formula; space group; functional; a [angstrom]; b lattice parameter [angstrom]; unit-cell edge length c [angstrom]; ρ [g/cm3]; mean nearest-neighbor separation [angstrom]; conventional-cell β [deg]
monoclinic ordered Mg0.5Zn0.5S; Cm, #8; DFT-PBEsol; 12.90; 3.880; 6.759; 3.065; 2.353; 99.84